DFT results

Compound; System; Method; Remark; Energy change on moving the solute from a substitutional site in bulk TiSi2 to the most stable segregation site [eV]
Al substitution for Ti at the (113) TB of C54 TiSi2; one solute per 0.72 nm² of boundary, lattice parameters ordered a < b < c; r2SCAN meta-GGA; not checked against measurements; -1.39